Simulation summary

We ran rev-vdW-DF2//r2SCAN+rVV10 on the removal of one surface atom as HfCl4(g) on initially clean m-HfO2(-111) after O → 2 Cl exchange at 6.9 O sites per nm² (1.31 nm² surface cell) (remark: not checked against measurements; a rebuilt layer, which a real surface needn't reach; an upper bound) and found that its removal energy (at the easiest site found, with any ligands taken from the surface) is 0.71 eV.
We ran r2SCAN+rVV10 on the reaction SiH4(g) + Cl* → SiH3* + HCl(g) (exchange with a surface group; the two bonds swap partners) at a surface Ge atom next to Ge on Cl-covered Si(001)-2×1 (2.36 nm² cell) (remark: other bonds change too) and found that its zero-point correction to the activation barrier (from the adsorbed state) is -0.05 eV, its zero-point correction to the transition-state energy (relative to the separated reactants) is -0.02 eV and its zero-point correction to the reaction energy (from the separated reactants to the separated products) is -0.01 eV.